Simulation summary

Task: estimate the r2SCAN+rVV10 result for CoPtS4 (P2/m).
Answer: N(EF) 0.24 per eV per atom

Task: estimate the r2SCAN+U result for Ca5Cr3O12 (Pnma).
Answer: N(EF) 0.27 per eV per atom

Task: estimate the DFT (r2SCAN) result for Ta4W (I4/m).
Answer: N(EF) 1.01 per eV per atom

Q: What does DFT (r2SCAN) give for Sr4Cu2Au5 (P2/m)?
A: The N(EF) is 0.29 per eV per atom.

Q: What does DFT (r2SCAN) give for BaCoGe2 (Cmcm)?
A: The N(EF) is 0.40 per eV per atom.

Q: What does DFT (r2SCAN) give for La2Pt4AgP3 (P-4m2)?
A: The N(EF) is 0.50 per eV per atom.

Task: estimate the DFT (r2SCAN) result for Ti5Ni4P4 (I4/m).
Answer: N(EF) 0.74 per eV per atom

Task: estimate the DFT (r2SCAN) result for G-phase Mg6Ni16Ge7.
Answer: N(EF) 0.65 per eV per atom

Task: estimate the DFT (r2SCAN) result for MnAu3Zn (P21/m).
Answer: N(EF) 0.27 per eV per atom

Task: estimate the DFT (r2SCAN) result for Ti2Nb2GaC3 (P6_3/mmc).
Answer: N(EF) 0.58 per eV per atom

Q: What does DFT (r2SCAN) give for Y10RhCd3 (P6_3/mmc)?
A: The N(EF) is 0.82 per eV per atom.

Q: What does DFT (r2SCAN) give for ZnAlCr4S8 (F-43m)?
A: The N(EF) is 0.31 per eV per atom.

Q: What does DFT (r2SCAN) give for Y2CoRh (P4/mmm)?
A: The N(EF) is 0.36 per eV per atom.

Q: What does DFT (r2SCAN) give for Mg3Rh2IrSn3 (P-62m)?
A: The N(EF) is 0.41 per eV per atom.

Q: What does DFT (r2SCAN) give for LaAu2Al5 (Immm)?
A: The N(EF) is 0.32 per eV per atom.

Q: What does DFT (r2SCAN) give for Y4CAsS2 (I4/mmm)?
A: The N(EF) is 0.20 per eV per atom.

Task: estimate the DFT (r2SCAN) result for Ru3Rh (P63/mmc).
Answer: N(EF) 0.85 per eV per atom

Task: estimate the DFT (r2SCAN) result for CaMg3Ni2 (P6/mmm).
Answer: N(EF) 0.58 per eV per atom

Q: What does DFT (r2SCAN) give for Zr5AgBi3 (P63/mcm)?
A: The N(EF) is 0.46 per eV per atom.

Q: What does DFT (r2SCAN) give for Mg6PtIn (R-3m)?
A: The N(EF) is 0.29 per eV per atom.

Q: What does DFT (r2SCAN) give for Sc6Mg5Tl (Cmmm)?
A: The N(EF) is 0.79 per eV per atom.

Q: What does r2SCAN+rVV10 give for BaRhAs (P2_13)?
A: The N(EF) is 0.26 per eV per atom.

Task: estimate the DFT (r2SCAN) result for La5CO4 (I4/m).
Answer: N(EF) 0.36 per eV per atom

Task: estimate the DFT (r2SCAN) result for filled skutterudite EuRu4P12.
Answer: N(EF) 0.20 per eV per atom